crystal	symmetry	method	remark	formation energy from the elements [eV per atom]
trigonal sodium hexafluorohafnate(IV)	#162	DFT (PBEsol)	doubtful	-3.4